BiK3As6Se12 [P-3, trigonal], neutral vacancy on the Se sublattice (V_Se) (4-fold site), 44-atom cell / HSE06 / computed widest gap near the Fermi level 1.796 eV / computed gap between filled and empty levels 1.796 eV
BiInCuCo (010) surface [Pmc2_1, orthorhombic], 16.4 Å film / BEEF-vdW / work function 4.42 eV
RuTiBa2O6 [Fm-3m, cubic] / AM05 / net magnetic moment 0.20 μB/atom
La4AsTe3 [Cmmm, orthorhombic], Br at the Te position (Br_Te) (site 2 of 2), 1 in 12 / HSE06 (remark: doubtful: it includes the strain energy of another functional's geometry) / substitution energy 0.70 eV
Cd4Mn3Sc2 [Fmmm, orthorhombic] / r2SCAN / net magnetic moment 1.16 μB/atom
ordered InSe0.75S0.25 [Imm2, orthorhombic], neutral In on the Se site (In_Se) (site 1 of 3), 32-atom cell, from the pure elements / r²SCAN+D3(BJ) / formation energy 2.92 eV
GaCoTaLi (110) surface [F-43m, cubic], 10.3 Å film / PBEsol / work function 3.54 eV
ordered Sn1.5Si1.5N4 [Imm2, orthorhombic] / PBEsol / longitudinal speed of sound in a polycrystal 7.992 km/s / transverse speed of sound in a polycrystal 4.525 km/s / elastic Debye temperature 679.7 K
Ti4AlSiC2 [P-6m2] / PBEsol / lowest optical phonon at the zone centre (negative if imaginary) 109.7 cm⁻¹
Sn3PbTe4 [Cmmm, orthorhombic], Cl at the Te position (Cl_Te) (next to 2 Pb and 4 Sn), 1 in 16 / r2SCAN / substitution energy -0.18 eV
Zn6Hg2S6TeSe [Pm, monoclinic] / MACE-MPA-0+D3(BJ) (machine-learned potential) / volume 22.0 Å³/atom
Al3CuY3Ge2 [P31m, trigonal], neutral vacancy on the Al sublattice (V_Al), 27-atom cell / HISS / density of states within about 0.4 eV of the Fermi level 0.341 states/eV per atom
BaIr [P63/mmc] / r²SCAN+SOC (remark: doubtful: it includes the strain energy of another functional's geometry) / formation energy -0.28 eV/atom
Pb3S2Te [P-1, triclinic], Br at the Te position (Br_Te), 1 in 4 / HSE06 (remark: doubtful: it includes the strain energy of another functional's geometry) / substitution energy -0.17 eV
BiCu3O4 [Pm-3n, cubic], S at the O position (S_O), 1 in 16 / r2SCAN / density of states within about 0.4 eV of the Fermi level 0.408 states/eV per atom
AlCo2Ru (110) surface [Fm-3m, cubic], 8.2 Å film / r2SCAN / density of states within about 0.2 eV of the Fermi level 0.570 states/eV per atom / spin polarisation near the Fermi level -23.96 % / largest spin moment on one atom 1.827 μB